Computed values

- hydroxylated α-Al2O3(0001) slab bearing 15.3 bridging OH per square nanometer of surface, band of the umbrella of CH3 bonded to Si (3 modes per cell) at the reacting site after the step O-H* + SiMe3Cl → O-SiMe3* + HCl, slab model with a cell area of 1.4 nm²: HSE06-D3(BJ) (remark: not checked against measurements; the product may have lower forms) infrared intensity per cell for polarization perpendicular to the surface 33 km/mol
- H/Si(110) (H-capped everywhere but the reacting site), band of the Si-H stretch of SiH bonded to two Cl and Si (one mode per cell) at the reacting site after the step SiHCl3(g) → SiHCl2* + Cl* (at two bonded surface atoms (bare Si and bare Si)), slab model with a cell area of 1.3 nm²: DFT (PBEsol) (remark: not checked against measurements; the product may have lower forms; rough, from few k-points) infrared intensity per cell, sum of the two in-plane polarizations 230 km/mol
- hydrogen-terminated Si-face 4H-SiC(0001) surface (one H on each surface Si), band of the Hf-Cl stretch of Cl bonded to Hf (mixed with the motion of the slab's own bonds; 2 modes per cell) at the reacting site after the step Si-H* + HfCl4 → Si-HfCl3* + HCl, slab model with a cell area of 1.0 nm²: DFT (PBEsol) (remark: not checked against measurements; the product may have lower forms; less sure, as it couples to atoms that were held) infrared intensity per cell for polarization perpendicular to the surface 17 km/mol
- OH-terminated α-cristobalite SiO2(101) with 4.9 single Si-OH groups per nm², band of the O-H stretch of OH bonded to Hf (one mode per cell) at the reacting site after the step O-HfCl3* + H2O → O-HfCl2(OH)* + HCl (earlier: HfCl4 binds at O-H and loses Cl as HCl), slab model with a cell area of 1.6 nm²: r2SCAN+rVV10 (remark: not checked against measurements; the product may have lower forms) infrared intensity per cell for polarization perpendicular to the surface 24 km/mol